Simulation summary

## monoclinic hafnium(IV) oxide (P21/c), Va_O-H_i pair, charge -2, spin 1/2, on the O site with 4 Hf at a mean 2.20 Å, about C1 symmetry, nucleus: Hf with 1 H at 2.05 Å and 6 O at 2.06 to 2.28 Å, 3.22 Å from the atom with the most spin
HSE06 hybrid DFT results
remark: hardly checked against measurements for such a metal; the orbital term is left out, and may be large; the isotropic part lacks core polarization
smallest-magnitude principal value of the ¹⁷⁷Hf hyperfine tensor: 8.96 MHz
principal component of A(¹⁷⁷Hf) with the second-largest magnitude: 16.3 MHz
¹⁷⁷Hf A-tensor eigenvalue of largest magnitude: 23.7 MHz